Computed values

Task: estimate the HISS result for the (001) face of chromium rhodium telluride CrRh2Te4 (C2/m) (11.8 Å film).
Answer: calculated band gap 0.00 eV

Task: estimate the PET-MAD-S 1.6+D3(BJ) (machine-learned potential) result for MgCd2Te3 (Cmc21).
Answer: volume per atom 34.0 Å³/atom

Q: What does PBEsol give for the calcium lanthanum silver telluride CaLaAgTe3 (P21/m)?
A: The calculated band gap is 0.56 eV.

Task: estimate the PBEsol result for an Ir atom occupying a Cr lattice site (Ir_Cr) in C11b Cr2Al (I4/mmm) (1 in 18).
Answer: DOS near EF (about ±0.4 eV) 0.718 states/eV per atom